Simulation summary

| crystal | symmetry | method | result |
|---|---|---|---|
| titanium zinc boride (Ti3ZnB4) | #187 | DFT-PBEsol | electrical resistivity due to phonon scattering at room temperature along the least resistive direction 18.66 uOhm cm; ratio of the resistivity along the least conductive direction to that along the most conductive 6.65; ρph(77 K) from Ziman's resistivity formula 4.37 uOhm cm; relative temperature coefficient of the electron-phonon resistivity, d(ln ρ)/dT, at room temperature 0.38 % per K; electron momentum relaxation time at room temperature (Drude model) 13.1 fs; PBEsol plasma energy 3.79 eV |
| intermetallic TcRh2 | #194 | DFT-PBEsol | electrical resistivity due to phonon scattering at room temperature along the least resistive direction 7.88 uOhm cm; ratio of the resistivity along the least conductive direction to that along the most conductive 3.28; ρph(77 K) from Ziman's resistivity formula 1.20 uOhm cm; relative temperature coefficient of the electron-phonon resistivity, d(ln ρ)/dT, at room temperature 0.376 % per K; electron momentum relaxation time at room temperature (Drude model) 8.7 fs; PBEsol plasma energy 7.39 eV |
| rock-salt scandium monoantimonide | - | DFT-PBEsol | electrical resistivity due to phonon scattering at room temperature along the least resistive direction 15.21 uOhm cm; ratio of the resistivity along the least conductive direction to that along the most conductive 1.00; ρph(77 K) from Ziman's resistivity formula 2.08 uOhm cm; relative temperature coefficient of the electron-phonon resistivity, d(ln ρ)/dT, at room temperature 0.37 % per K; electron momentum relaxation time at room temperature (Drude model) 34.5 fs; PBEsol plasma energy 3.05 eV |
| yttrium zirconium nitride (YZr3N4) | #221 | DFT-PBEsol | electrical resistivity due to phonon scattering at room temperature along the least resistive direction 13.31 uOhm cm; ratio of the resistivity along the least conductive direction to that along the most conductive 1.00; square-wire resistivity ρ (w = 8 nm, T = 300 K) 20.9 uOhm cm |
| Mg2Pt5Zn3 | Cmmm | DFT-r2SCAN | electrical resistivity due to phonon scattering at room temperature along the least resistive direction 3.04 uOhm cm; ratio of the resistivity along the least conductive direction to that along the most conductive 1.65; Ziman resistivity ρe-ph at T = 77 K (r²SCAN) 0.77 uOhm cm; temperature coefficient of the phonon-limited resistivity at room temperature in r2SCAN 0.353 % per K; r2SCAN Drude scattering time τ at room temperature 26.1 fs; plasma energy ħω_p (r2SCAN) 6.76 eV |
| Sc4AgC2I | #187 | DFT-PBEsol | electrical resistivity due to phonon scattering at room temperature along the least resistive direction 43.76 uOhm cm; ratio of the resistivity along the least conductive direction to that along the most conductive 3.80; ρph(77 K) from Ziman's resistivity formula 6.40 uOhm cm; relative temperature coefficient of the electron-phonon resistivity, d(ln ρ)/dT, at room temperature 0.42 % per K; electron momentum relaxation time at room temperature (Drude model) 15.5 fs; PBEsol plasma energy 2.33 eV |
| magnesium zirconium nitride (MgZr2N3) | #139 | DFT-PBEsol | electrical resistivity due to phonon scattering at room temperature along the least resistive direction 15.80 uOhm cm; ratio of the resistivity along the least conductive direction to that along the most conductive 1.58; square-wire resistivity ρ (w = 8 nm, T = 300 K) 28.7 uOhm cm |
| SrLaPt2Sb2 | P63/mmc | DFT-r2SCAN | electrical resistivity due to phonon scattering at room temperature along the least resistive direction 25.71 uOhm cm; ratio of the resistivity along the least conductive direction to that along the most conductive 30.13; Ziman resistivity ρe-ph at T = 77 K (r²SCAN) 8.17 uOhm cm; temperature coefficient of the phonon-limited resistivity at room temperature in r2SCAN 0.343 % per K; r2SCAN Drude scattering time τ at room temperature 10.6 fs; plasma energy ħω_p (r2SCAN) 3.49 eV |
| intermetallic TcRh4 | #166 | DFT-r2SCAN | electrical resistivity due to phonon scattering at room temperature along the least resistive direction 8.03 uOhm cm |
| ScAsTe | #129 | DFT-PBEsol | electrical resistivity due to phonon scattering at room temperature along the least resistive direction 22.92 uOhm cm; ratio of the resistivity along the least conductive direction to that along the most conductive 3.77; ρph(77 K) from Ziman's resistivity formula 5.26 uOhm cm; relative temperature coefficient of the electron-phonon resistivity, d(ln ρ)/dT, at room temperature 0.35 % per K; electron momentum relaxation time at room temperature (Drude model) 6.5 fs; PBEsol plasma energy 4.98 eV |
| strontium calcium nitride (SrCaN) | #160 | DFT-PBEsol | electrical resistivity due to phonon scattering at room temperature along the least resistive direction 7.47 uOhm cm; ratio of the resistivity along the least conductive direction to that along the most conductive 12.03; ρph(77 K) from Ziman's resistivity formula 1.21 uOhm cm; relative temperature coefficient of the electron-phonon resistivity, d(ln ρ)/dT, at room temperature 0.40 % per K; electron momentum relaxation time at room temperature (Drude model) 66.4 fs; PBEsol plasma energy 2.62 eV |
| lithium ruthenium hydride (Li4RuH5) | #87 | DFT-r2SCAN | electrical resistivity due to phonon scattering at room temperature along the least resistive direction 6.58 uOhm cm |
| ordered MgCuGe0.5Si0.5 | #99 | DFT-PBEsol | electrical resistivity due to phonon scattering at room temperature along the least resistive direction 6.60 uOhm cm; ratio of the resistivity along the least conductive direction to that along the most conductive 1.74; ρph(77 K) from Ziman's resistivity formula 1.05 uOhm cm; relative temperature coefficient of the electron-phonon resistivity, d(ln ρ)/dT, at room temperature 0.375 % per K; electron momentum relaxation time at room temperature (Drude model) 17.2 fs; PBEsol plasma energy 6.08 eV |
| intermetallic YMgPd2 | #225 | DFT-PBEsol | electrical resistivity due to phonon scattering at room temperature along the least resistive direction 14.80 uOhm cm; ratio of the resistivity along the least conductive direction to that along the most conductive 1.00; ρph(77 K) from Ziman's resistivity formula 3.29 uOhm cm; relative temperature coefficient of the electron-phonon resistivity, d(ln ρ)/dT, at room temperature 0.34 % per K; electron momentum relaxation time at room temperature (Drude model) 8.6 fs; PBEsol plasma energy 6.20 eV |
| Nb2CS MAX phase | - | DFT-PBEsol | electrical resistivity due to phonon scattering at room temperature along the least resistive direction 21.27 uOhm cm; ratio of the resistivity along the least conductive direction to that along the most conductive 3.01; ρph(77 K) from Ziman's resistivity formula 3.40 uOhm cm; relative temperature coefficient of the electron-phonon resistivity, d(ln ρ)/dT, at room temperature 0.40 % per K; electron momentum relaxation time at room temperature (Drude model) 6.8 fs; PBEsol plasma energy 5.12 eV |
| yttrium aluminum carbide (YAlC) | #63 | DFT-PBEsol | electrical resistivity due to phonon scattering at room temperature along the least resistive direction 14.64 uOhm cm; ratio of the resistivity along the least conductive direction to that along the most conductive 1.89; ρph(77 K) from Ziman's resistivity formula 1.73 uOhm cm; relative temperature coefficient of the electron-phonon resistivity, d(ln ρ)/dT, at room temperature 0.46 % per K; electron momentum relaxation time at room temperature (Drude model) 29.6 fs; PBEsol plasma energy 2.83 eV |